When Rh3CuPd2 (space group P-62m, hexagonal) is calculated with LDA (remark: doubtful: it includes the strain energy of another functional's geometry), the excess enthalpy over a mechanical mixture of P-6m2 RhCu and P-6m2 RhPd is 4.545 meV/atom.
When In substituting for Cd (site 1 of 5) in Cd5HgS6 (space group Pm) (1 in 10) is calculated with PBEsol, the substitution energy is 0.60 eV.
We ran PBEsol on TiWN2(11-20) surface (space group P-6m2, hexagonal) (5.7 Å film) and found that its E_vac − EF is 4.26 eV.
We ran PBEsol+D3(BJ) on In2AlAs3 (space group I-4m2, tetragonal) and found that its calculated energy gap between occupied and unoccupied states is 0.206 eV.
We ran PBE on the (001) surface of rutile HfO2 (space group P42/mnm) (14.6 Å film) and found that its ionization potential is 5.58 eV.
We ran PET-OMAD-S (machine-learned potential) on Pb substituting for Cu (PbCu) in chalcopyrite copper gallium sulfide (1 in 8) and found that its substitution energy is 1.98 eV.
When Ta3NbC4 (space group Pm-3m) is calculated with PBE, the D_calc is 12.63 g/cm^3, the average nearest-neighbour interatomic distance is 2.240 Å, the cell parameter a is 4.479 Å, the average distance from Ta to its 6 nearest neighbors is 2.240 Å and the average distance from Nb to its 6 nearest neighbors is 2.240 Å.
We ran MACE-MPA-0+D3(BJ) (machine-learned potential) on a neutral Zr antisite on the Hf site (ZrHf) (site 3 of 3) in ordered Hf0.75Zr0.25Se1.25Te0.75 (space group Pm, monoclinic) (24-atom cell, from the pure elements) and found that its energy of formation is -0.08 eV.
When SnPtS4 (space group P2/m, monoclinic) is calculated with HSE06@PBE, the calculated E_gap is 1.30 eV.
We ran PBEsol on ordered Si0.25Ge0.75O2 (space group C2, monoclinic) and found that its calculated E_gap is 3.56 eV.
We ran PBE on KAgIn2Se2(11-20) surface (space group P-3m1, trigonal) (8.1 Å film) and found that its average nearest-neighbour interatomic distance is 2.787 Å, its vertical distance between the film's topmost and bottommost nuclei is 7.121 Å and its smallest interatomic separation is 2.640 Å.
When Pb2ZrTiO6 (space group I4mm) is calculated with PBEsol, the cell parameter a is 5.669 Å and the c-axis length is 8.297 Å.